We ran HSE06-D3(BJ)//r²SCAN+rVV10 on the etch step (*N)2SiF2 + HF(g) + H2O(g) → (*N)SiF3 + *NH + H2O(g) (HF breaking the Si-N back bond, with H2O as the proton's relay; once the site has reacted with 1 HF) on β-Si3N4(10-10) with 4.5 NH2 and 4.5 NH per nm² (1.32 nm² cell) and found that its theoretical pre-reaction bandgap of the thin slab with surface states is 4.73 eV, its slab HOMO energy vs. vacuum before the reaction step is -5.59 eV, its slab conduction band minimum (CBM) including surface states, relative to vacuum, before reaction is -0.86 eV, its theoretical HOMO–LUMO gap of the thin slab at the transition state, including surface states is 5.01 eV, its theoretical thin-slab band gap including surface states after the reaction step and removal of any gaseous product is 4.83 eV and its vacuum-aligned highest occupied level of the product slab, free of gaseous products is -5.78 eV.
We ran HSE06-D3(BJ)//r²SCAN+rVV10 on the reaction O-H* + BF3 → O-BF2* + HF (first ligand exchange) on hydroxylated α-Al2O3(0001) slab carrying 15.3 bridging OH groups per square nanometre (1.37 nm² surface cell) and found that its theoretical pre-reaction bandgap of the thin slab with surface states included is 5.65 eV, its slab HOMO energy vs. vacuum before reaction is -6.33 eV, its lowest unoccupied orbital energy of the unreacted slab on the vacuum scale is -0.68 eV, its theoretical thin-slab band gap including surface states after the reaction and removal of any gaseous product is 5.94 eV, its vacuum-aligned highest occupied eigenvalue of the slab in the final state without any gas-phase product is -6.80 eV and its lowest unoccupied energy level of the product slab with respect to vacuum, without any gaseous by-product is -0.86 eV.